DFT results

crystal	symmetry	theory	formation energy per atom [eV per atom]
CoP6Te2	P-62m	LDA	0.32
Ge2SiC	Cm	LDA	0.50
Ni3Ag3Sn2	Pm	PET-OMat-S (machine-learned potential)	0.14
Al4Se3S	P3m1	PBE+D3(BJ)	-0.71